Computed values

Within r²SCAN, Cs₄Pu₃Si₄O₁₇ in C2/m is found to have a magnetic polarization J of 0.24 T.
C₁₀H₁₂F₆FeN₄O₆S₂ in P1̄ was studied in r2SCAN+rVV10, where its magnetic polarization J equals 0.10 T.
Within r²SCAN, SrLa₅In₄ in P4/mmm is found to have a magnetic polarization J of 0.043 T and a spin polarization at EF of -6 %.
Sc₂Co₃Ga in R3̄m was studied in r²SCAN, where its magnetic polarization J equals 0.50 T and its spin polarization at EF equals -29 %.
CeBeGeH in P4/nmm was studied in r²SCAN, where its magnetic polarization J equals 0.19 T and its spin polarization at EF equals 58 %.
VRh2Cu in P4/mmm was studied in r²SCAN, where its magnetic polarization J equals 0.062 T and its spin polarization at EF equals 55 %.
Within r2SCAN+rVV10, C₉H₆CoN₆O₂ in C2/m is found to have a magnetic polarization J of 0.14 T.
K₃AmSb₂O₆ in P3̄m1 was studied in r²SCAN, where its magnetic polarization J equals 0.30 T.
Within r2SCAN+rVV10, Y₄Bi₂N in I4/mmm is found to have a magnetic polarization J of 0.097 T and a spin polarization at EF of -29 %.
MnPaPu₂O₈ in Cmm2 was studied in r2SCAN+U, where its magnetic polarization J equals 0.80 T.
Within r2SCAN+U, Cs₂LiWF₆ in Pmmn is found to have a magnetic polarization J of 0.20 T.
NaMn7O12 in Im-3 was studied in r2SCAN+U, where its magnetic polarization J equals 1.54 T and its spin polarization at EF equals 100 %.
Within r²SCAN, ScHfGa₂ in P4/mmm is found to have a magnetic polarization J of 0.065 T and a spin polarization at EF of 26 %.
RbNaHgF₆ in P312 was studied in r²SCAN, where its magnetic polarization J equals 0.13 T.
Within r²SCAN, Ba₂UBe₂As₄ in C2/m is found to have a magnetic polarization J of 0.10 T and a spin polarization at EF of 99 %.
Zr₆Co₂Zn in Immm was studied in r²SCAN, where its magnetic polarization J equals 0.009 T and its spin polarization at EF equals 7 %.
Within r2SCAN+U, Sr3Mn2MoO9 in P-3m1 is found to have a magnetic polarization J of 0.51 T and a spin polarization at EF of 100 %.
Within r2SCAN+rVV10, Np₂H₂I₃Cl in P3m1 is found to have a magnetic polarization J of 0.44 T.
ZrPt5Zn4 in P4/mmm was studied in r²SCAN, where its magnetic polarization J equals 0.034 T and its spin polarization at EF equals 5 %.
Within r²SCAN, LuFe4B in P6/mmm is found to have a magnetic polarization J of 1.28 T and a spin polarization at EF of -6 %. In the lab, it shows a saturation moment per atom of 0.87 μB (CeCo4B type, 4.2 K).
Within r2SCAN+U, CaU₃Ti₈O₂₄ in P1̄ is found to have a magnetic polarization J of 0.10 T.
Within r2SCAN+rVV10, C₂₂H₁₈CuN₂O₁₈Yb₂ in P1̄ is found to have a magnetic polarization J of 0.019 T.
Within r2SCAN+U, Mg₃₀MnCrO₃₂ in P4/mmm is found to have a magnetic polarization J of 0.17 T.
Sr₂Ni₂AsP in P6̄m2 was studied in r²SCAN, where its magnetic polarization J equals 0.018 T and its spin polarization at EF equals -19 %.